Simulation summary

Q: What does r2SCAN+U and HSE06 give for Ta3W(PO4)6 (space group R3)?
A: The largest longitudinal component of the piezoelectric stress tensor in any direction is 0.14 C/m2, the maximum longitudinal piezoelectric coefficient d33* is 1.4 pC/N, the largest shear piezoelectric modulus d is 2.4 pC/N, the abs(dh) is 0.8 pC/N, the effective g33 along the optimum direction is 17.2 mV m/N and the max. thickness-mode k² is 0.2 %.

Task: estimate the r2SCAN+rVV10 and r2SCAN result for BaAs (space group P-62m).
Answer: largest longitudinal component of the piezoelectric stress tensor in any direction 0.08 C/m2, maximum longitudinal piezoelectric coefficient d33* 2.6 pC/N, largest shear piezoelectric modulus d 5.2 pC/N, abs(dh) 0.0 pC/N, effective g33 along the optimum direction 27.7 mV m/N and max. thickness-mode k² 0.1 %

Task: estimate the r2SCAN result for Ag4CdSi2S7 (space group Cc).
Answer: largest longitudinal component of the piezoelectric stress tensor in any direction 0.39 C/m2, maximum longitudinal piezoelectric coefficient d33* 11.2 pC/N, largest shear piezoelectric modulus d 20.3 pC/N, abs(dh) 2.6 pC/N, effective g33 along the optimum direction 124 mV m/N and max. thickness-mode k² 2.4 %

Q: What does r2SCAN give for KLaSi(CN2)4 (space group P21212, no. 18)?
A: The largest longitudinal component of the piezoelectric stress tensor in any direction is 0.04 C/m2, the maximum longitudinal piezoelectric coefficient d33* is 0.4 pC/N, the largest shear piezoelectric modulus d is 3.6 pC/N, the abs(dh) is 0.0 pC/N, the effective g33 along the optimum direction is 6.5 mV m/N and the max. thickness-mode k² is 0.1 %.

Task: estimate the r2SCAN+rVV10 and r2SCAN result for BaAs2 (space group Pc, no. 7).
Answer: largest longitudinal component of the piezoelectric stress tensor in any direction 0.25 C/m2, maximum longitudinal piezoelectric coefficient d33* 5.7 pC/N, largest shear piezoelectric modulus d 11.0 pC/N, abs(dh) 0.6 pC/N, effective g33 along the optimum direction 35.3 mV m/N and max. thickness-mode k² 0.6 %

Task: estimate the r2SCAN result for ordered Mg0.2Zn0.8Se (space group P3m1, no. 156).
Answer: largest longitudinal component of the piezoelectric stress tensor in any direction 0.13 C/m2, maximum longitudinal piezoelectric coefficient d33* 2.5 pC/N, largest shear piezoelectric modulus d 4.8 pC/N, abs(dh) 0.6 pC/N, effective g33 along the optimum direction 31.9 mV m/N and max. thickness-mode k² 0.2 %

Task: estimate the r2SCAN result for BaAlF5 (space group P212121, no. 19).
Answer: largest longitudinal component of the piezoelectric stress tensor in any direction 0.10 C/m2, maximum longitudinal piezoelectric coefficient d33* 1.4 pC/N, largest shear piezoelectric modulus d 4.8 pC/N, abs(dh) 0.0 pC/N, effective g33 along the optimum direction 18.3 mV m/N and max. thickness-mode k² 0.1 %

Task: estimate the r2SCAN+rVV10 and r2SCAN result for BiInSe3 (space group R3m, no. 160).
Answer: largest longitudinal component of the piezoelectric stress tensor in any direction 2.29 C/m2, maximum longitudinal piezoelectric coefficient d33* 76.3 pC/N, largest shear piezoelectric modulus d 147 pC/N, abs(dh) 10.4 pC/N, effective g33 along the optimum direction 133 mV m/N and max. thickness-mode k² 17.2 %

Q: What does r2SCAN give for TiFeIrAl (space group F-43m, no. 216)?
A: The largest longitudinal component of the piezoelectric stress tensor in any direction is 0.81 C/m2, the maximum longitudinal piezoelectric coefficient d33* is 2.7 pC/N, the largest shear piezoelectric modulus d is 4.7 pC/N, the abs(dh) is 0.0 pC/N, the effective g33 along the optimum direction is 6.7 mV m/N and the max. thickness-mode k² is 0.4 %.

Q: What does r2SCAN+U and HSE06 give for NH4NaMnP2O7·3H2O (space group Cc)?
A: The largest longitudinal component of the piezoelectric stress tensor in any direction is 0.39 C/m2, the maximum longitudinal piezoelectric coefficient d33* is 3.4 pC/N, the largest shear piezoelectric modulus d is 4.0 pC/N, the abs(dh) is 6.7 pC/N, the effective g33 along the optimum direction is 54.3 mV m/N and the max. thickness-mode k² is 2.8 %.

Task: estimate the PBEsol+U result for La5V2O12 (space group C2).
Answer: largest longitudinal component of the piezoelectric stress tensor in any direction 1.19 C/m2, maximum longitudinal piezoelectric coefficient d33* 7.5 pC/N, largest shear piezoelectric modulus d 18.4 pC/N, abs(dh) 5.4 pC/N, effective g33 along the optimum direction 41.1 mV m/N and max. thickness-mode k² 4.2 %

Task: estimate the r2SCAN+rVV10 and r2SCAN result for Au3NbTe2Se2 (space group Cmm2, no. 35).
Answer: largest longitudinal component of the piezoelectric stress tensor in any direction 0.20 C/m2, maximum longitudinal piezoelectric coefficient d33* 5.8 pC/N, largest shear piezoelectric modulus d 11.7 pC/N, abs(dh) 0.7 pC/N, effective g33 along the optimum direction 65.4 mV m/N and max. thickness-mode k² 0.8 %